The etch step (*Si)(*SiF)SiF2 + F(g) → (*SiF)SiF3 + *Si• (F• breaking the Si-Si back bond; once the site has reacted with 1 F2) on F-covered Si(110) with one adatom bound to each topmost Si (supercell cross-section 1.25 nm²) was studied in r2SCAN+rVV10 (remark: its k-points omit Γ, so the gap may be too wide), where its highest occupied level of the slab (before the step, relative to vacuum) equals -7.08 eV and its lowest unoccupied level of the slab (before the step, relative to vacuum) equals -5.07 eV.